## calcium scandium oxide (Ca2ScO3) (I4/mmm)
DFT (r2SCAN) results
elastic shear modulus: 92 GPa
Young's modulus: 225 GPa

## GeO32Ti12W2 (C2)
DD-r²SCANH with spin-orbit coupling results
computed VBM–CBM gap: 2.77 eV

## Ru2VGa intermetallic (Fm-3m), (331)-oriented surface
DFT (r2SCAN) results
work function φ: 4.36 eV

## CF12O2Te2 (C2/m)
r²SCAN+rVV10 results
mass density: 3.70 g/cm³
E_compound − E_competing phases: 7 meV/atom
cohesive energy per atom: 3.77 eV per atom